Computed values

NbCoGa2 (space group P4/mmm) by HSE12s -> magnetization M 0.46 μ_B/atom
In4AlP3As2 (space group R3m) by PET-MAD-S 1.6 (machine-learned potential) -> bulk modulus K 64 GPa
ordered Sn0.25Ge0.125Si0.625 (space group P3m1) by GFN1-xTB (tight binding) -> elastic constant C44 22.25 GPa, Hill-averaged Poisson ratio 0.323, empirical-model Hv 4.104 GPa, longitudinal sound speed in the polycrystalline material 5.238 km/s, transverse sound velocity v_t of the polycrystalline aggregate 2.681 km/s, elastic-constant Debye temperature T_D 306.9 K
titanium monosulfide (TiS) (space group P-6m2), shear strain of +1.5% between the [1-100] and [0001] directions by DFT (PBEsol) -> density of states within about 0.2 eV of the Fermi energy 0.190 states/eV per atom, average Fermi velocity 2.218 10⁵ m/s, strain energy 1.608 meV per atom, shear stress 2.402 GPa
CsRbThBaS4 (space group P2/m), keeping the CsRbThPbS4 lattice by hybrid DFT (HSE06) -> calculated bandgap energy 3.01 eV
Al3PAsSb (space group P3m1) by PET-OMAD-S (machine-learned potential) (remark: without LO-TO splitting) -> highest Γ-point phonon frequency 430 cm⁻¹
LaTiO (space group P4/nmm) by PBEsol+SOC -> density of states within about 0.2 eV of the Fermi energy 1.058 states/eV per atom, max. atomic spin moment m_s 0.605 Bohr magnetons, max. abs. orbital moment on a single atom 0.012 Bohr magnetons
CoNiGe2Si2 (space group R-3m) by hybrid DFT (HSE06) -> volume per atom 13.6 Å³ per atom